gamma-GaSe (R3m) by r2SCAN+rVV10 => ρ_calc 5.02 g/cc, energy above the lowest-energy combination of other phases -91 meV per atom, cohesive energy of the solid 3.53 eV per atom [expt.: GaSe (hexagonal): density = 5.03 g/cm³ (300 K)]